Crystal & Symmetry & Case & Theory & Remark & Result \\
\hline
gas-phase dissociative electron attachment e⁻ + WCl5(OSiMe3) → WCl5⁻ + OSiMe3 & - & - & ωB97M-V//ωB97X-D3(BJ) & not checked against measurements; far from the other functionals & reaction threshold energy from thermochemistry at 0 K -0.22 eV \\
hydroxylated monoclinic ZrO$_2$($\bar{1}$11) surface (4.5 bridging OH/nm²) & - & F atom (bonded to B, and to Zr of the surface; accepting an H bond from O; one of 2 alike) of intact adsorbed BF3, coverage 0.75 per nm² & r²SCAN ΔSCF on r²SCAN+rVV10 geometries & not checked against measurements; a bond of the surface opens & F 1s XPS chemical shift referenced to the F atom bonded to B in the free BF$_3$ molecule -3.68 eV; initial-state contribution to the fluorine 1s chemical shift from fluorine bonded to boron in BF$_3$ vapour -1.28 eV; final-state contribution to the F 1s core-level shift relative to F bonded to B in gas-phase BF$_3$ -2.40 eV \\
amorphous In-Ga-Zn oxide (In:Ga:Zn = 1:2:1) & - & O atom (bonded to 3 Ga; 3.68 Å from the defect) at an O vacancy with one H 3.9 Å away (charge -1; as H on metal; the missing O was bonded to 1 In, 2 Ga and 1 Zn; the metals nearest to the vacant site are Ga at 1.8 Å, In at 2.0 Å, In at 2.2 Å, Zn at 2.5 Å and In at 3.2 Å) & r2SCAN meta-GGA & such values missed their lab check; a learned potential made the glass; the structure isn't a minimum in HSE06; metals trap two of the electrons, and in HSE06 such forms are almost never as stable as charge +1 & ¹⁷O C_Q 5.34 MHz; quadrupolar asymmetry parameter η$_Q$ 0.81 \\
α-In$_2$Se$_3$-type monolayer of Ga$_2$S$_2$Se (S-Ga-S-Ga-Se from the bottom) & - & the polar form is the one with its fourfold metal below, in a form with sixfold metals and the middle anion centred (AbCaB), on its own relaxed lattice & DFT (PBEsol) & not checked against measurements & relative energy with respect to the polar structure 370.39 meV per 5-atom cell \\
amorphous In-Ga-Zn-O (In:Ga:Zn = 3:1:1) & - & O atom (bonded to 3 In at 2.07 to 2.16 Å), defect-free, quenched sample 8 & r2SCAN meta-GGA & such values missed their lab check; a learned potential made the glass & ¹⁷O C_Q 3.72 MHz; quadrupolar asymmetry parameter η$_Q$ 0.45 \\
diamond-cubic Ge & Fd-3m & In on Ge's site next to a vacancy of Ge, at the measured lattice, charge 0, spin 1/2, about C2h symmetry, nucleus: Ge with 3 Ge at 2.46 to 2.50 Å and 1 In at 2.87 Å, with the most spin, mean of 2 alike & DD-PBE0 on HSE06 geometries & probably depends on the cell's size; sensitive to the k-mesh & net spin within the atom's Voronoi cell 0.107 electrons \\
interstitial H near the nitrided SiO$_2$/4H-SiC(11$\bar{2}$0) interface & - & 4.9 Å into the amorphous SiO2 from interface 2, bonded to 1 O at charge +1, bonded to 1 Si at charge -1 & HSE06 hybrid DFT & one site in one model; a metastable level; this method missed its lab check & defect level (+1/0) above E$_V$ of 4H-SiC 2.70 eV; +1/0 transition level below the CBM of 4H-SiC 0.43 eV; thermodynamic transition level ε(+1/0) relative to the valence band maximum of amorphous SiO$_2$ 5.27 eV; energy from the +1/0 transition level up to the amorphous SiO$_2$ CBM 2.20 eV \\
gas-phase ligand exchange Co(tmeda)Cl2 + SiH3N(CH3)2 → Co(N(CH3)2)(tmeda)Cl + SiH3Cl & - & tmeda: tetramethylethylenediamine & collision-limit rate theory on r²SCAN-D4//ωB97X-D3(BJ) & not checked against measurements; no saddle was found, and the real rate may be far lower & log10 of the upper-bound bimolecular rate constant in cm³/(molecule·s) at 100 °C (high-pressure limit) -21.0; log10 of the upper-bound bimolecular rate constant in cm³/(molecule·s) at 200 °C (high-pressure limit) -18.7; log10 of the upper-bound bimolecular rate constant in cm³/(molecule·s) at 300 °C (high-pressure limit) -17.2; log10 of the upper-bound bimolecular rate constant in cm³/(molecule·s) at 400 °C (high-pressure limit) -16.2 \\